First-principles data

According to a dielectric-dependent hybrid + SOC, SrHf0.5Sn0.5O3/SrZrO3 on SrZrO3(001) has a valence band offset of the first layer with respect to the second layer of -0.119 eV, a calculated E_g(first layer) of 6.576 eV and a calculated E_g(second layer) of 5.925 eV.

At the r2SCAN+rVV10 with HSE06 band edges level, F-43m AlAs(110) on P63cm YInO3(11-20) shows a valence band offset of the film with respect to the substrate of 2.28 eV and a conduction band offset of the film with respect to the substrate of 0.69 eV.

At the r2SCAN+rVV10 level, Fm-3m ScSe(100) deposited on P63mc CdSe(10-10) (remark: this method failed a lab check: work of separation) shows a work per unit area to separate the interface into two free surfaces of 0.49 J m-2.

According to HSE06 + SOC, the junction between Cd0.4375Zn0.5625S and Zn0.5Hg0.5S grown on GaAs(001) has a conduction band offset of the second layer with respect to the first layer of -0.760 eV, a valence band offset of the first layer with respect to the second layer of -0.259 eV, a calculated E_g(first layer) of 2.596 eV and a calculated E_g(second layer) of 1.577 eV.

At the r2SCAN+rVV10 level, the Sr-terminated SrHfO3(010)–W(110) interface shows an interlayer distance at the interface of 2.37 Å.

According to r2SCAN+rVV10, R-3m PtCoO2(01-12) deposited on F-43m AlSb(110) has a closest atomic contact across the interface of 1.83 Å and an interfacial dipole of 0.71 eV.

According to r2SCAN+rVV10, Au(111) on B-ended ScB2(11−21) (aluminium diboride structure) has a reversible work per unit area to separate the interface into two free surfaces of 2.99 J m-2, a work of adhesion (lesser of the work of separation and twice the metal surface energy) of 2.45 J m-2, a wetting angle of 0 deg and an interlayer distance at the interface of 1.62 Å.

At the r2SCAN+rVV10 with HSE06 band edges level, PtS2 monolayer in contact with ZrSiTe (remark: this method failed a lab check: a barrier's change between two contacts, against spectra) shows a Schottky barrier Φ_n of 0.821 eV and a Schottky barrier Φ_p of 1.829 eV.

According to r2SCAN+rVV10, P63/mmc CaIn2P2(0001) deposited on P21/m TiS3(001) has a work per unit area to separate the interface into two free surfaces of 1.04 J m-2, a closest atomic contact across the interface of 2.48 Å and an interfacial dipole of -1.35 eV.

At the r²SCAN level, ZrB12 on α-Ga2O3(11-20) shows an interface energy E_int of -1.37 J m-2.

According to r2SCAN+rVV10, P42/mnm MgF2(100) deposited on Im-3m W(110) (remark: this method missed its lab check) has a film electronic permittivity (out-of-plane) of 1.96.

At the dielectric-dependent PBE0 level, 4H-SiC covered by Ba0.6Al0.4O1.2 (remark: a learned potential made the glass) shows a calculated insulator bandgap E_g of 5.357 eV.